Simulation summary

| Crystal | Space group | System | Theory | Remark | Energy of formation [eV] |
|---|---|---|---|---|---|
| Sc₂HfPt₉ | P4/mmm | Hf(Sc)× center, supercell size: 24 atoms, reference: pure elements | PET-MAD-S 1.6 (machine-learned potential) | - | -0.1 |
| MgNiSi | P4/nmm | Mgᵢ× center, supercell size: 48 atoms, reference: pure elements | DFT-r2SCAN | doubtful: a label or description may not fit the structure that was computed | 1.1 |
| SrAsH | R3m | neutral H interstitial, 36-atom cell, from the pure elements | DFT-PBEsol | - | 0.9 |
| YScAs₂O₈ | I4̄m2 | Y(Sc)× center, supercell size: 48 atoms, reference: pure elements | DFT-PBEsol | - | -1.0 |